First-principles data

ZnIn4As4S (R3m, no. 160)
functional: PET-OMAD-S (machine-learned potential)
Hill shear modulus: 24.08 GPa
Young's modulus (Voigt–Reuss–Hill average): 62.98 GPa
elastic tensor component C11: 91.33 GPa
elastic tensor component C12: 38.48 GPa
elastic tensor component C13: 32.44 GPa
elastic tensor component C33: 101.8 GPa

LiZrPd2 (P63/mmc)
functional: PET-OMAD-S (machine-learned potential)
Hill shear modulus: 42.02 GPa
Young's modulus (Voigt–Reuss–Hill average): 112.9 GPa
elastic tensor component C11: 159.8 GPa
elastic tensor component C12: 84.81 GPa
elastic tensor component C13: 94.26 GPa
elastic tensor component C33: 232.4 GPa

C5N4 (R3c, no. 161)
functional: r2SCAN+D3(BJ)
Hill shear modulus: 9.19 GPa
Young's modulus (Voigt–Reuss–Hill average): 21.19 GPa
elastic tensor component C11: 21.98 GPa
elastic tensor component C12: 2.09 GPa
elastic tensor component C13: 2.96 GPa

Co8Fe4GaSi3 (Pm-3m, no. 221)
functional: SevenNet-0 (machine-learned potential)
Hill shear modulus: 43.13 GPa
Young's modulus (Voigt–Reuss–Hill average): 121.0 GPa
elastic tensor component C11: 226.7 GPa
elastic tensor component C12: 197.5 GPa
elastic tensor component C44: 85.58 GPa
ν (Hill average): 0.403

C2N2Te3 (Pnma, no. 62)
functional: DFT (LDA)
Hill shear modulus: 7.96 GPa
Young's modulus (Voigt–Reuss–Hill average): 20.24 GPa
ν (Hill average): 0.271

Mn2Pd3Ni3 (Pmmm)
functional: SevenNet-l3i5 (machine-learned potential)
Hill shear modulus: 67.61 GPa
Young's modulus (Voigt–Reuss–Hill average): 175.8 GPa
ν (Hill average): 0.300
longitudinal acoustic velocity (polycrystalline average): 4.961 km/s
isotropic aggregate VS: 2.653 km/s
θD from the mean sound velocity: 374.5 K

LaHg2Zn (Fm-3m, no. 225)
functional: PET-MAD-S 1.6 (machine-learned potential)
Hill shear modulus: 4.66 GPa
Young's modulus (Voigt–Reuss–Hill average): 13.66 GPa
elastic tensor component C11: 81.01 GPa
elastic tensor component C12: 61.45 GPa
elastic tensor component C44: 2.69 GPa
ν (Hill average): 0.467

Pb2Nd2ZnW2O12 (R-3)
functional: MACE-MPA-0+D3(BJ) (machine-learned potential)
Hill shear modulus: 50.63 GPa
Young's modulus (Voigt–Reuss–Hill average): 133.2 GPa
elastic tensor component C11: 206.8 GPa
elastic tensor component C12: 114.7 GPa
elastic tensor component C13: 68.46 GPa
elastic tensor component C33: 177.0 GPa

NbPt5Cu2 (I4/mmm, no. 139)
functional: PET-OMAD-S (machine-learned potential)
Hill shear modulus: 89.72 GPa
Young's modulus (Voigt–Reuss–Hill average): 237.2 GPa
elastic tensor component C11: 326.7 GPa
elastic tensor component C12: 165.4 GPa
elastic tensor component C13: 185.2 GPa
elastic tensor component C33: 273.2 GPa

SrY2H8 (P4/mmm, no. 123)
functional: DFT (PBEsol)
Hill shear modulus: 26.85 GPa
Young's modulus (Voigt–Reuss–Hill average): 66.34 GPa
elastic tensor component C11: 79.39 GPa
elastic tensor component C12: 30.40 GPa
elastic tensor component C13: 21.36 GPa
elastic tensor component C33: 72.60 GPa

CdSe (R3m)
functional: Stillinger-Weber (force field)
Hill shear modulus: 31.28 GPa
Young's modulus (Voigt–Reuss–Hill average): 78.54 GPa
elastic tensor component C11: 97.16 GPa
elastic tensor component C12: 33.77 GPa
elastic tensor component C13: 29.65 GPa
elastic tensor component C33: 101.3 GPa
experiment: CdSe (P63mc): shear modulus 15.3 GPa, Young's modulus 41 GPa (polycrystal, 298 K)

Nb4Fe5Ge (P4/mmm, no. 123)
functional: MACE-MPA-0 (machine-learned potential)
Hill shear modulus: 61.92 GPa
Young's modulus (Voigt–Reuss–Hill average): 166.7 GPa
elastic tensor component C11: 230.5 GPa
elastic tensor component C12: 145.1 GPa
elastic tensor component C13: 152.9 GPa
elastic tensor component C33: 264.6 GPa

HgZn3S3Te (R3m, no. 160)
functional: Stillinger-Weber (force field)
Hill shear modulus: 24.28 GPa
Young's modulus (Voigt–Reuss–Hill average): 67.15 GPa
elastic tensor component C11: 143.7 GPa
elastic tensor component C12: 79.16 GPa
elastic tensor component C13: 79.23 GPa
elastic tensor component C33: 108.1 GPa

Zr8Fe3Pt (C222)
functional: MACE-MPA-0 (machine-learned potential)
Hill shear modulus: 23.05 GPa
Young's modulus (Voigt–Reuss–Hill average): 64.89 GPa
ν (Hill average): 0.408
longitudinal acoustic velocity (polycrystalline average): 4.339 km/s
isotropic aggregate VS: 1.714 km/s
θD from the mean sound velocity: 215.7 K

Ba3BiAs4 (Immm, no. 71)
functional: rVV10
Hill shear modulus: 17.44 GPa
Young's modulus (Voigt–Reuss–Hill average): 45.48 GPa
ν (Hill average): 0.303
longitudinal acoustic velocity (polycrystalline average): 3.341 km/s
isotropic aggregate VS: 1.774 km/s
θD from the mean sound velocity: 181.3 K

Ti2CrCoPt2Al2 (Pmmm, no. 47)
functional: PET-OMat-S (machine-learned potential)
Hill shear modulus: 75.39 GPa
Young's modulus (Voigt–Reuss–Hill average): 197.3 GPa
ν (Hill average): 0.308
longitudinal acoustic velocity (polycrystalline average): 5.338 km/s
isotropic aggregate VS: 2.809 km/s
θD from the mean sound velocity: 386.8 K

Cs2MgPb (Cmcm, no. 63)
functional: MACE-MPA-0 (machine-learned potential)
Hill shear modulus: 6.59 GPa
Young's modulus (Voigt–Reuss–Hill average): 16.66 GPa
ν (Hill average): 0.263
longitudinal acoustic velocity (polycrystalline average): 2.217 km/s
isotropic aggregate VS: 1.257 km/s
θD from the mean sound velocity: 113.3 K

Sr2GeO2S2 (C2/m, no. 12)
functional: MACE-MPA-0 (machine-learned potential)
Hill shear modulus: 30.21 GPa
Young's modulus (Voigt–Reuss–Hill average): 78.15 GPa
ν (Hill average): 0.294
longitudinal acoustic velocity (polycrystalline average): 4.874 km/s
isotropic aggregate VS: 2.634 km/s
θD from the mean sound velocity: 329.5 K

Zr6PtSn (Pm-3, no. 200)
functional: PET-OMAD-S (machine-learned potential)
Hill shear modulus: 45.43 GPa
Young's modulus (Voigt–Reuss–Hill average): 120.3 GPa
elastic tensor component C11: 206.6 GPa
elastic tensor component C12: 68.12 GPa
elastic tensor component C44: 34.05 GPa
ν (Hill average): 0.325

HfPd (P4/nmm)
functional: PET-MAD-S 1.6 (machine-learned potential)
Hill shear modulus: 42.28 GPa
Young's modulus (Voigt–Reuss–Hill average): 113.1 GPa
elastic tensor component C11: 139.1 GPa
elastic tensor component C12: 101.3 GPa
elastic tensor component C13: 101.6 GPa
elastic tensor component C33: 159.8 GPa

Rh3Co5 (I-4m2, no. 119)
functional: PET-OMat-S (machine-learned potential)
Hill shear modulus: 91.22 GPa
Young's modulus (Voigt–Reuss–Hill average): 202.8 GPa
elastic tensor component C11: 153.3 GPa
elastic tensor component C12: 58.55 GPa
elastic tensor component C13: 49.77 GPa
elastic tensor component C33: 160.8 GPa

SrMg2PbTe4 (P2/m, no. 10)
functional: DFT (PBEsol)
Hill shear modulus: 23.11 GPa
Young's modulus (Voigt–Reuss–Hill average): 59.16 GPa
ν (Hill average): 0.280
longitudinal acoustic velocity (polycrystalline average): 3.588 km/s
isotropic aggregate VS: 1.983 km/s

B3N2As (R32, no. 155)
functional: GFN1-xTB (tight binding)
remark: doubtful: it relaxed to a cell whose proportions differ from the given one's by over 8%
Hill shear modulus: 40.49 GPa
Young's modulus (Voigt–Reuss–Hill average): 102.9 GPa
elastic tensor component C11: 349.6 GPa
elastic tensor component C12: 70.41 GPa
elastic tensor component C13: 16.88 GPa

Ge7STe6 (R-3m)
functional: PET-OMAD-S (machine-learned potential)
Hill shear modulus: 30.68 GPa
Young's modulus (Voigt–Reuss–Hill average): 77.31 GPa
elastic tensor component C11: 92.14 GPa
elastic tensor component C12: 26.99 GPa
elastic tensor component C13: 42.38 GPa
elastic tensor component C33: 75.47 GPa